Calculated properties

NaLiZnO₂ (sodium lithium zinc oxide) [C2/m, No. 12], Co_Li defect, 1 in 6
functional: r2SCAN+rVV10
total magnetic moment per cell: 2 Bohr magnetons
largest atomic spin magnetic moment: 2.031 Bohr magnetons

chalcopyrite BCuSe₂, Li_B defect, 1 in 10
functional: r²SCAN
a-axis lattice constant: 5.294 Å
c lattice constant: 9.872 Å
average of the 4 shortest interatomic distances from the doping site: 2.353 Å
atomic volume change ΔΩ/Ω_0: 2.326 %

CrIr₄ intermetallic [I4/m, No. 87], (001) face, 9.4 Å film
functional: r2SCAN+rVV10
D(E) averaged from about 0.2 eV below to about 0.2 eV above E_F: 0.946 states/eV per atom
spin polarization near E_F: 18.53 %
largest atomic spin magnetic moment: 3.445 Bohr magnetons

SrIrZn₂ intermetallic [P6₃/mmc, No. 194]
functional: PBEsol
remark: without LO-TO splitting
highest-frequency Γ mode without LO–TO splitting: 205 1/cm

TaTi₂SnS₈ (tantalum titanium tin sulfide) [C2/m, No. 12], neutral V_S defect (site 2 of 4), 24-atom cell, from the pure elements
functional: PET-MAD-S 1.6 (machine-learned potential)
remark: doubtful: it includes the strain energy of another functional's geometry
formation enthalpy: 2.64 eV

TaMn₂B₄ (tantalum manganese boride) [Immm, No. 71], (010) face, 6.2 Å film
functional: vdW-DF2
remark: doubtful: it includes the strain energy of another functional's geometry
surface energy: 2.79 J m-2

potassium hexafluoroarsenate(V) [C2/m, No. 12], (001) face, 12.6 Å film
functional: HSE06
EA: 2.98 eV

Zr2Pt2AlBi [I-42d]
functional: r²SCAN
a-axis lattice constant: 6.367 Å
c lattice constant: 12.70 Å
mass per unit volume: 10.43 g/cc
average nearest-neighbor distance: 2.682 Å
average distance from Zr to its 10 nearest neighbors: 3.011 Å